[r2SCAN meta-GGA] amorphous InGaZnO4, In atom (bonded to 6 O at 2.07 to 2.43 Å), defect-free, quenched sample 8 (remark: such values missed their lab check, which had only other elements; a learned potential made the glass): ¹¹⁵In nuclear quadrupole coupling constant (C_Q) = -291 MHz, quadrupole asymmetry parameter η = 0.54